Simulation summary

As measured, TiTe2 (P-3m1) has a formation enthalpy of -50.9 kcal/mol. With optB88-vdW, we obtain for 1T-titanium(IV) telluride (space group #164) an energy of formation of -0.72 eV/atom.
Calculations on nitryl fluoride (NO2F) (space group #36) with r2SCAN+rVV10 yield a net moment of 0.00 μB/atom.